Within GGA-PBE, NiCuAl (No. 156) is found to have a bulk modulus B of 133 GPa. Within GGA-PBEsol, N substituting for O (next to 1 W) in WMoO6 (P4mm) (1 in 24) is found to have an energy of substitution of 4.76 eV. Ti2ZrCN2 (P3m1) was studied in PET-OMat-S (machine-learned potential), where its polycrystalline shear modulus in the Voigt-Reuss-Hill approximation equals 155.8 GPa, its Young's modulus (Voigt–Reuss–Hill average) equals 386.6 GPa, its C11 equals 448.5 GPa, its C12 equals 141.8 GPa, its C13 equals 154.5 GPa and its C33 equals 437.6 GPa. A (001)-oriented surface of aluminum (Al) (film thickness 10.0 Å) was studied in GGA-PBEsol, where its workfunction equals 4.38 eV. In the lab, it shows a work function of 4.41 eV (fcc, (001) face). A substitutional fluorine impurity at the oxygen site in Ba3BAsO3 (No. 194) (doped with 5.56% fluorine) was studied in GGA-PBE, where its length of lattice vector a equals 5.566 Å, its unit-cell parameter c equals 13.97 Å, its average distance from the dopant atom to the nearest neighboring atom equals 1.500 Å and its per-atom volume change ΔV/V_0 equals 0.132 %. Mn9Cu3CN2 (No. 164) was studied in GGA-PBEsol, where its atomic volume equals 10.5 Å3/atom. Within GGA-PBE, a (010)-oriented surface of ordered W0.5Mo0.5GeSi (No. 8) (film thickness 6.6 Å) is found to have a mean nearest-neighbour (NN) spacing of 2.581 Å, a slab thickness d between the centres of the outermost atoms of 5.160 Å and a minimum atomic pair distance r_min of 2.530 Å. Na2TaNbO6 (P4/m) was studied in MACE-MPA-0+D3(BJ) (machine-learned potential), where its bulk modulus B equals 141 GPa. Within GGA-PBEsol, a (010)-oriented surface of HfTiN (No. 65) (film thickness 7.5 Å) is found to have a specific surface energy of 2.82 J/m^2. Within PBE+D3(BJ), a 2D sheet of ordered In0.75Ga0.25Se0.75S0.25 (No. 6) (1 ML) is found to have an E_vac − E_CBM of 4.36 eV. Within rev-vdW-DF2, a neutral nitrogen-site vacancy in boron nitride (BN) (No. 42) (supercell of 24 atoms) is found to have an average displacement of first-nearest-neighbor atoms away from the defect site of -0.094 Å and a largest host-atom relaxation distance of 0.113 Å. BiSbS3 (No. 12) was studied in PBE+D3(BJ), where its heat of formation equals -0.36 eV atom⁻¹. Within GGA-PBEsol, ordered Sc0.5In0.5N (No. 12) is found to have a length of lattice vector a of 10.70 Å, a lattice constant b of 3.236 Å, a unit-cell parameter c of 5.573 Å, a mass density of 6.546 g/cm^3, a mean nearest-neighbour (NN) spacing of 2.255 Å and an angle β between the conventional lattice vectors a and c of 99.21 °. A 2D sheet of HfSSe (No. 8) (2L) was studied in PBE+D3(BJ) (remark: doubtful), where its m_e* equals 0.38 mₑ. A (001)-oriented surface of Ti2MoSi6 (No. 21) (film thickness 19.4 Å) was studied in GGA-PBEsol, where its mean nearest-neighbour (NN) spacing equals 2.538 Å, its slab thickness d between the centres of the outermost atoms equals 17.37 Å and its minimum atomic pair distance r_min equals 2.521 Å. AlBP2 (P-4m2) was studied in GW (G₀W₀@PBE), where its computed energy gap equals 1.31 eV. Within PET-OMat-S (machine-learned potential), ScTi3N4 (No. 65) is found to have a heat of formation of -1.83 eV atom⁻¹. Within HSE06@PBE, Cs4Cd3PbBr12 (No. 229) is found to have a computed energy gap of 2.66 eV. A neutral hafnium-site vacancy in ordered Hf0.5Ti0.5IrSi2 (No. 6) (supercell of 32 atoms) was studied in DFT-LDA, where its N(E) within ~0.4 eV of E_F equals 0.514 states/eV per atom. A neutral germanium-site vacancy (site 4 of 7) in ordered Ge0.875Si0.125 (No. 160) (supercell of 32 atoms, under germanium-rich conditions) was studied in r2SCAN meta-GGA (remark: doubtful), where its formation energy E_f equals 2.55 eV. Within optB86b-vdW, a sheet of Al5GaSe6 (remark: doubtful) is found to have an E_vac − E_CBM of 3.80 eV. Within GGA-PBE, a (11-20)-oriented surface of ordered In0.8Al0.2P (No. 160) (film thickness 8.3 Å) is found to have a specific surface energy of 0.59 J/m^2. Within PBE+SOC, InGa5P3Sb2As (No. 6) is found to have a harmonic average of the effective mass of holes over crystal directions of 0.084 mₑ. Within DFT-LDA, the (0001) surface of hcp In (P63/mmc) (15.8 Å film) is found to have a N(E) within ~0.2 eV of E_F of 0.480 states/eV per atom. Within r2SCAN meta-GGA, a sheet of Ta3CrSe8 is found to have a N(E) within ~0.4 eV of E_F of 0.293 states/eV per atom, a spin polarisation near the Fermi level of -23.55 % and a maximum site-projected spin moment of 2.261 μB. A (100)-oriented surface of ordered In0.6Ga0.4As0.8Sb0.2 (No. 44) (film thickness 8.5 Å) was studied in GGA-PBE, where its E_vac − E_CBM equals 3.90 eV. Within HSE06 hybrid DFT, Ti3InO6 (R3) is found to have a computed energy gap of 0.00 eV. Within GGA-PBE, delafossite PtCoO2 (remark: doubtful) is found to have a N(E) within ~0.4 eV of E_F of 0.254 states/eV per atom. A substitutional antimony impurity at the molybdenum site in MoSiC2 (No. 115) (sublattice concentration 1/8) was studied in MACE-MPA-0 (machine-learned potential), where its energy of substitution equals 0.86 eV. TiTaSiGe (No. 8) was studied in PET-MAD-S 1.6 (machine-learned potential), where its atomic volume equals 15.9 Å3/atom. Within HSE06@PBE, a neutral Se vacancy in Cd2Zn2S3Se (P3m1) (32-atom cell) is found to have a computed largest spacing between adjacent energy levels near the Fermi level of 1.995 eV and a computed occupied-unoccupied gap of 1.995 eV. ordered YScIn0.5Ga0.5N3 (No. 5) was studied in GGA-PBEsol, where its heat of formation equals -1.25 eV atom⁻¹.